First-principles data

Calculations on the vacancy–oxygen complex (V_Al–O_N) in aluminium nitride (charge -1, spin 1/2, about C1 symmetry, nucleus: N with 4 Al at 1.88 to 1.90 Å, 2.9 Å from the atom with the most spin) with r2SCAN on HSE06 geometries (remark: in a test radical the isotropic part was over 25% off the all-electron value) yield an isotropic ¹⁴N hfcc of 3.67 MHz and a dipolar hyperfine coupling T of ¹⁴N (A∥ = A_iso + 2T) of 1.81 MHz.